crystal; space group; functional; remark; result
ScAl3N4; P6_3mc; r2SCAN; -; "shear modulus 90.1 GPa; Young's modulus 233 GPa"
olivine-type Mn2GeTe4; -; r2SCAN; -; volume 29.3 Å³/atom
DySb2AsSe5S; P2_1/m; r2SCAN with the gap of HSE06, with independent particles; -; "film's extinction coefficient k at 365 nm 2.47; film's refractive index n at 365 nm 3.84"
(0001)-oriented Na3TaNb2O6 surface; P-6m2; r2SCAN; may be polar; surface energy 1.08 J/m2
SrCaCo2N2; P-4m2; r2SCAN; -; volume 15.9 Å³/atom
Na3CaAg8; R3m; r2SCAN; -; bulk modulus 56 GPa
LuHf3Be4Ge3Si; P-6m2; r2SCAN, harmonic; -; "lowest optical phonon at Γ (negative if imaginary) by r2SCAN 108 cm⁻¹; highest phonon at Γ without the LO shift by r2SCAN 678 cm⁻¹; lowest phonon among the waves that double the cell (negative if imaginary) by r2SCAN 78 cm⁻¹; most imaginary phonon (negative, or 0 if there is none) by r2SCAN 0 cm⁻¹; top of the phonon spectrum by r2SCAN 694 cm⁻¹; mean phonon frequency by r2SCAN 293 cm⁻¹"
CoAl5Te3O18; P321; r2SCAN; -; volume 9.5 Å³/atom